DFT results

PBEsol run on CoNiSi4 (space group C2/m), (100) surface plane, slab thickness = 18.5 Å finished: surface energy = 1.50 J/m2
PBE+D4 run on rock-salt MgO, (001) surface plane, slab thickness = 17.0 Å (remark: doubtful: it includes the strain energy of another functional's geometry) finished: surface energy = 1.14 J/m2; vs measured: surface energy = 1.2 J/m² ((001) face, extrapolated to 0 K)
SevenNet-l3i5 (machine-learned potential) run on TiSiO4 (space group Cmmm), (100) surface, 6.3 Å film finished: surface energy = 0.41 J/m2
PBEsol run on Si4C (space group R3m), (11-20) surface plane, slab thickness = 7.0 Å finished: surface energy = 0.98 J/m2